{"compound": "GaP", "system": "slab cut parallel to the (11-20) plane, about 8 Å thick, with antimony in place of the outermost phosphorus", "method": "HSE06@PBE", "VBM depth below vacuum [eV]": 5.28}